Calculated properties

SnZr3O8 [Immm] by r²SCAN+rVV10 (remark: doubtful: it includes the strain energy of another functional's geometry) -> energy relative to the composition-weighted average of SnO2 and ZrO2 in their P42/mnm forms 19.79 meV atom⁻¹